Nd3Ti3O8Se2 [P21/m] by r²SCAN+U shifted to the HSE06 gap → refractive index (589 nm, 50° from c) 2.41, refractive index at 589 nm for light polarized at 26° to a 2.63, refractive index n at 17° from [010] (λ = 589 nm) 2.68
monoclinic Ti6NS2 [C2/m] by r2SCAN meta-GGA → intensity reflection coefficient at 450 nm 54 %, intensity reflection coefficient at 550 nm 56 %, intensity reflection coefficient at 633 nm 56 %, intensity reflection coefficient at 650 nm 57 %
Cs2TlIn3I6 [C2/m] by r²SCAN+rVV10 → cell volume per atom 44.3 A^3/atom
GaTiVO6 [P42nm] by r2SCAN meta-GGA → volumetric mass density 4.88 g/cc
monoclinic Au-Ga-Sn compound Au4GaSn [C2/m] by r2SCAN meta-GGA → theoretical E_gap with SO coupling 0.00 eV
tetragonal barium bismuth arsenide Ba4BiAs2 [I-42d] by r²SCAN+rVV10 → shortest Ba–As distance 3.30 Å, shortest Ba–Bi distance 3.47 Å
orthorhombic Ca-Y-Ga compound CaYGa3 [Cmcm] by r2SCAN meta-GGA → mean Bader effective charge Q_B of Ca 1.40 e, mean Bader effective charge Q_B of Y 1.59 e, mean Bader effective charge Q_B of Ga -1.00 e
orthorhombic strontium rhodium arsenide Sr2RhAs [Amm2] by r²SCAN+rVV10 → unscreened plasma frequency 1.95 eV, square root of the mean-square Fermi velocity 3.42 ×10⁵ m/s, resistivity–mean free path product (ρλ) 50.2 ×10⁻¹⁶ Ω m², minimum plasma energy ħω_p 1.00 eV, highest plasma frequency ω_p in any direction 3.04 eV, resistivity scaling figure of merit ρλ for the best axis 23.4 ×10⁻¹⁶ Ω m²
triclinic silver neptunyl(V) selenite [P-1] by r²SCAN+U → absolute value of the spin moment μ_S at the Np site (SOC included) 1.51 μB, total spin magnetization with SOC 1.89 μB per formula unit
C5H7I3N2 [P-1] by HSE06 hybrid DFT → theoretical band-gap energy 2.34 eV
tetragonal Cr-Pd-Pt compound CrPd3Pt4 [I4/mmm] by r2SCAN meta-GGA → cell volume per atom 14.9 A^3/atom
double perovskite Sr2CaOsO6 by r2SCAN meta-GGA → magnetization M 0.00 μ_B/atom